First-principles data

PtNiSi2 (P4mm) was studied in LDA, where its lattice constant a equals 3.253 Å, its unit-cell parameter c equals 4.824 Å, its density ρ equals 10.08 g/cm^3 and its average nearest-neighbor distance equals 2.337 Å.